Computed values

We ran r²SCAN + transition-state theory on amorphous indium zinc oxide (In:Zn = 2:1 in atomic ratio) with interstitial chlorine (mean over sites) (remark: a learned potential made the glass; not checked against measurements; a lower hop is often missed; one hop doesn't show how mobile it is) and found that its log10 of the Cl hopping rate in s⁻¹ over the lowest barrier, charge state -1, at 100 °C is -6.8, its log10 of the Cl hopping rate in s⁻¹ over the lowest barrier, charge state -1, at 250 °C is -1.2 and its log10 of the Cl hopping rate in s⁻¹ over the lowest barrier, charge state -1, at 400 °C is 1.9.

We ran r²SCAN + transition-state theory on interstitial N2 in an amorphous In–Ga–Zn oxide with atomic ratio In:Ga:Zn = 2:1:1 (mean over sites beside voids) (remark: a learned potential made the glass; not checked against measurements; a lower hop is often missed; one hop doesn't show how mobile it is) and found that its log10 of the per-second rate of N2 relocation over the lowest barrier, 0 charge state, 100 °C is -13.2, its log10 of the per-second rate of N2 relocation over the lowest barrier, 0 charge state, 250 °C is -6.0 and its log10 of the per-second rate of N2 relocation over the lowest barrier, 0 charge state, 400 °C is -2.0.

When interstitial H in a non-crystalline In-Ga-Zn mixed oxide (In:Ga:Zn = 2:1:2 by moles of metal) (mean over sites) is calculated with r²SCAN + transition-state theory (remark: a learned potential made the glass; not checked against measurements; in r2SCAN it would probably ionise first at some sites), the log10 of the jump rate in Hz at 100 °C, lowest-barrier H hop between metal neighbours, charge state -1 is 2.6 and the log10 of the jump rate in Hz at 250 °C, lowest-barrier H hop between metal neighbours, charge state -1 is 5.6.

When molecular H2 at an interstitial site in a-Ga-Zn-O (Ga:Zn atomic ratio 1:5) (mean over sites beside voids) is calculated with HISS + transition-state theory with r²SCAN prefactors (remark: a learned potential made the glass; not checked against measurements), the log10 of the per-second rate of H2 relocation over the lowest barrier, 0 charge state, 100 °C is 0.0, the log10 of the per-second rate of H2 relocation over the lowest barrier, 0 charge state, 250 °C is 3.5 and the log10 of the per-second rate of H2 relocation over the lowest barrier, 0 charge state, 400 °C is 5.4.